DFT results

When the (11-21) surface of TbPdIn (P-62m) (ending in 2 Pd over 2 Tb) is calculated with r²SCAN, the work function is 3.59 eV. When the (001) La6Co13Sn surface (I4/mcm) (terminated by Sn over 2 La) is calculated with r²SCAN, the work function is 4.63 eV. When the (100) B19 VPt surface (terminated by VPt over VPt) is calculated with r²SCAN, the work function is 4.62 eV. When the (001) Sc5TiZn6 surface (Cmmm) (terminated by 3 Sc over 3 Zn) is calculated with r²SCAN, the work function is 3.33 eV. When the (011) MgZnRhO4 surface (Imma) (terminated by half a plane of Rh over Zn) is calculated with r²SCAN, the work function is 4.47 eV. When the (100) Heusler Co2FeSi surface (terminated by FeSi over 2 Co) is calculated with r²SCAN, the work function is 4.02 eV. When the (111) ScNi2In surface (Fm-3m) (terminated by Sc over Ni) is calculated with r²SCAN, the work function is 2.75 eV. We ran r²SCAN on the (10-11) LaIr3B2 surface (P6/mmm) (terminated by B over LaIr2) and found that its work function is 3.29 eV. When the (110) GdMg2 surface (Fd-3m) (terminated by Mg over GdMg) is calculated with r²SCAN, the work function is 3.55 eV. When the (001) NiPt3 surface (Cmmm) (terminated by half a plane of NiPt over 2 Pt) is calculated with r²SCAN, the work function is 5.12 eV. When the (100) CaYAgZn surface (P4mm) (terminated by CaY over AgZn) is calculated with r²SCAN, the work function is 3.11 eV. We ran r²SCAN on the (111) Heusler ScCu2In surface (terminated by half a plane of Cu over In) and found that its work function is 4.13 eV.